Computed values

| Formula | System | Method | Remark | Result |
|---|---|---|---|---|
| C-doped monoclinic ZrO₂ (P21/c) with 12.5% of cation sites substituted | stress-free, one quasi-random Zr28C4O64 cell | r²SCAN+rVV10 | - | average QTAIM atomic charge of C 2.38 e; average QTAIM atomic charge of Zr 2.67 e; average QTAIM atomic charge of O -1.32 e |
| C-doped monoclinic HfO₂ (P21/c) with 6.25% of cation sites substituted | stress-free, one quasi-random Hf30C2O64 cell | r²SCAN+rVV10 | - | average QTAIM atomic charge of C 2.39 e; average QTAIM atomic charge of Hf 2.72 e; average QTAIM atomic charge of O -1.35 e |
| Hf₀.₅Zr₀.₅O₂ in the tetragonal P42/nmc phase with 6.25% carbon substitution on the cation sublattice | stress-free, one quasi-random Hf15Zr15C2O64 cell | r²SCAN+rVV10 | the tetragonal cell is distorted, and is tetragonal only on average | average QTAIM atomic charge of C 2.36 e; average QTAIM atomic charge of Hf 2.73 e; average QTAIM atomic charge of Zr 2.70 e; average QTAIM atomic charge of O -1.35 e |